| Compound | Symmetry | System | Functional | Remark | Formation energy [eV] |
|---|---|---|---|---|---|
| InSn2Se4 | I-42d | neutral Sn-on-In antisite, 28-atom cell, from the pure elements | vdW-DF2 | doubtful: it includes the strain energy of another functional's geometry | 0.24 |
| In₅CuY | P4/mmm | neutral vacancy on the Y sublattice (V_{Y}), supercell size: 28 atoms, reference: pure elements | r2SCAN+SOC | doubtful | 2.09 |
| SnPb₂SeTe₂ | P1 | neutral vacancy on the Se sublattice (V_{Se}) (next to 3 Pb and 3 Sn), supercell size: 24 atoms, reference: pure elements | DFT (LDA) | doubtful: it includes the strain energy of another functional's geometry | 2.30 |
| WK₃O₃F₃ | R3 | neutral vacancy on the K sublattice (V_{K}) (site 2 of 3), supercell size: 30 atoms, reference: pure elements | vdW-DF-C09 | doubtful: it includes the strain energy of another functional's geometry | 5.57 |